Simulation summary

Cr3PdN (space group P-4m2), (101) surface, ending in half a plane of Cr over CrPdN by DFT (r2SCAN) → work function Φ 3.57 eV
anatase TiO2 (space group I41/amd), Y on Ti's site next to a vacancy of O by hybrid DFT (HSE06) (remark: Y_Ti–v_O(+1) is lower with its parts further apart) → binding energy of the complex for EF at midgap (> 0 is attractive) 0.12 eV, binding energy of the complex for EF at the CBM (> 0 is attractive) 0.12 eV, binding energy of the complex for neutral pair from neutral constituents (> 0 is attractive) 2.82 eV